the gas-phase dissociative electron attachment e⁻ + Mo(EtCp)H2 → MoH2 + EtCp⁻ was studied in ωB97M-V//ωB97X-D3(BJ) (remark: not checked against measurements), where its thermochemical reaction threshold ΔE(0 K) equals 1.83 eV.

Within optB88-vdW//r2SCAN+rVV10, the reaction O-H* + MoO2Cl2 → O-MoO2Cl* + HCl at a full inhibitor layer of bis(dimethylamino)dimethylsilane (bound by SiMe2(NMe2)2 + H* → SiC4H12N* + C2H7N; 2.1 per nm²), less one molecule per cell, on amorphous SiO2 with 4.1 OH per nm² (1.45 nm² cell) (remark: not checked against measurements; one patch of a glass that a learned potential made; the reference layer relaxed to a lower form; the slab has a lower form) is found to have an energy of the adsorbed products relative to the separated reactants of -0.11 eV and an overall reaction energy, separated reactants to separated products of 0.24 eV.

An O atom (bonded to 2 In, 1 Ga and 1 Zn; 2.69 Å from the defect) at an O vacancy holding one H (charge -1; as H on metal; the missing O was bonded to 2 In and 1 Ga; nearest metals Ga at 1.6 Å, In at 2.1 Å, In at 2.7 Å, Ga at 3.5 Å and Ga at 3.6 Å) in amorphous InGaZnO4 quenched at 270 K/ps was studied in r2SCAN (remark: such values missed their lab check; a learned potential made the glass; it may ionize in a larger cell; metals trap two of the electrons, and in HSE06 such forms are almost never as stable as charge +1), where its nuclear quadrupole coupling constant C_Q of ¹⁷O equals 3.80 MHz and its quadrupolar asymmetry parameter ηQ equals 0.75.

An N atom (bonded to 2 C and Mo; 1.8 Å above the adsorbate-free surface's top heavy atom) of intact adsorbed Mo(NMe2)4 on amorphous Si3N4 with 4.3 NH2 and 4.3 NH per nm² (coverage 0.86 per nm²) was studied in HSE06 ΔSCF on r2SCAN+rVV10 geometries (remark: its lab check passed, but had no case like this; one small patch, and a learned potential made the glass; the surface is metastable, as it has a lower form; partly dissociated, with a bond stretched by over 18%; a bond of the surface opens), where its N 1s binding energy (referenced to the vacuum level of the adsorbate-free surface, calibrated to one measured line) equals 402.62 eV and its ΔBE(N 1s) vs. the substrate peak equals 1.54 eV.

Within rev-vdW-DF2, SiBrCl* on Si-terminated HfSi(210) (cell axes b < c < a) is found to have a nearest-neighbour Cl_ads–Hf_surf distance of 2.66 Å, a nearest-neighbour Si_ads–Hf_surf distance of 2.57 Å, a nearest-neighbour Br_ads–Hf_surf distance of 2.79 Å, a d(Cl–Si) in the adsorbate of 2.27 Å and a d(Si–Br) in the adsorbate of 2.46 Å.

Interstitial C in V [Im-3m] (most stable site, C next to 6 V, C taken from diamond) was studied in r2SCAN (remark: this method missed its lab check on heats of solution; run without spin, though r2SCAN would give the crystal moments), where its E_sol (no ZPE) equals -1.25 eV.

Within rev-vdW-DF2, the reaction Rh(acac)(cod)* → Rh(CH3C(O)CHC(CH2)O)(cod)* + H* on Rh(111) precovered with 3.8 NH per nm² (1.57 nm² cell, acac: acetylacetonate, cod: 1,5-cyclooctadiene) (remark: the barrier may be too high, as the path starts above the reactants' lowest state) is found to have a r(C···H) of the scissile bond in the transition structure of 1.38 Å, a ν_imag of the transition state (magnitude, slab frozen) of 674 cm-1, a q_Bader(ads) at the TS of -0.41 e and a ZPVE correction to the forward barrier height of -0.16 eV.

Within r2SCAN + Boltzmann transport with a constant mean free path, Ca5 Ge3 [I4/mcm, #140] (after r2SCAN structural relaxation) (remark: this method missed its lab check; the structure isn't fully relaxed; its Fermi surface is small, so slight doping could change this greatly; a component's sign depends on the scattering that is assumed; the bands' parts of the mean Hall coefficient nearly cancel, so unequal scattering could change even its sign) is found to have a 295 K ordinary Hall coeff. (low field, B along a, − for electrons, + for holes) of 31.2 ×10⁻¹⁰ m³/C, a RH (ordinary, B → 0, B ∥ c, T = 295 K, negative if electron-like) of -93.9 ×10⁻¹⁰ m³/C and a 295 K ordinary Hall coeff. (low field, avg. over directions, − for electrons, + for holes) of -10.5 ×10⁻¹⁰ m³/C.

Within r2SCAN on r2SCAN+rVV10 geometries, a surface O atom (bonded to 2 Al, and to Al of the adsorbate; accepting an H bond from O; level with the adsorbate-free surface's top heavy atom; one of 2 alike) beside the adsorbed product of the step O-H* + O-AlEt2* → (O)2AlEt* + C2H6 (earlier: AlEt3 monomer binds at O-H and loses Et as C2H6) on hydroxylated α-Al2O3(0001) termination with 15.3 μ-OH/nm² (coverage 0.73 × 10¹⁴ cm⁻²) (remark: the product may have lower forms) is found to have a ground-state Bader charge of O of -1.65 e, a final-state Bader charge of O, including the core-hole charge of -0.93 e and a range (max − min) of O 1s shifts over like atoms in the initial-state approximation of 0.08 eV.

the gas-phase dissociative electron attachment e⁻ + SiPhCl2 → SiCl2⁻ + Ph was studied in PBE0-D3(BJ)//ωB97X-D3(BJ) (remark: not checked against measurements), where its thermochemical reaction threshold ΔE(0 K) equals 1.28 eV.

Phenol adsorbed on clean (100)-oriented TiN surface (slab cell with a surface area of 1.16 nm²) was studied in transition-state theory on r2SCAN+rVV10 (remark: not checked against measurements), where its activation energy for molecular desorption from the Arrhenius equation at 250 °C equals 1.04 eV, its log10 of the pre-exponential factor for molecular desorption in s⁻¹ at 250 °C equals 17.3, its log10 of the rate coefficient for molecular desorption in s⁻¹ at 150 °C equals 4.9, its log10 of the rate coefficient for molecular desorption in s⁻¹ at 250 °C equals 7.3, its log10 of the rate coefficient for molecular desorption in s⁻¹ at 350 °C equals 8.9 and its log10 of the rate coefficient for molecular desorption in s⁻¹ at 450 °C equals 10.0.

the gas-phase ion-pair formation e⁻ + Zr(allyl)Cl3 → Zr(allyl)Cl2⁺ + Cl⁻ + e⁻ was studied in PBE0-D3(BJ)//ωB97X-D3(BJ) (remark: not checked against measurements), where its thermochemical reaction threshold ΔE(0 K) equals 7.75 eV.